Simulation summary

We ran r2SCAN on ZrCu3Ge2 (C2/m) and found that its Im ε_inter at ħω = 0.5 eV is 52, its Im ε_inter at ħω = 0.75 eV is 44, its Im ε_inter at ħω = 1 eV is 34, its Im ε_inter at ħω = 1.25 eV is 25, its Im ε_inter at ħω = 1.5 eV is 22 and its Im ε_inter at ħω = 2 eV is 21.
We ran r²SCAN+rVV10 on B2 Br8 Li1 Rb1 (#148) and found that its magnitude of the Li quadrupole coupling constant is 0.0075 MHz, its Li NQR frequency ν_NQR (highest line) is 0.0038 MHz, its V_zz at the B nucleus is -0.141 ×10²¹ V/m², its EFG asymmetry parameter η at the B site is 0.00, its magnitude of the B quadrupole coupling constant is 0.138 MHz and its B NQR frequency ν_NQR (highest line) is 0.069 MHz.
We ran r²SCAN+U on F6 Fe1 Li3 (#33) and found that its calculated smallest direct gap is 4.69 eV.
When Ir1 Pa1 S4 (#66) is calculated with r2SCAN, the formation energy relative to the convex hull is 33 meV atom⁻¹, the cohesive energy E_c is 5.43 eV/atom, the mass density is 6.83 g/cm³ and the energy of formation including the spin-orbit interaction is -1.216 eV/atom.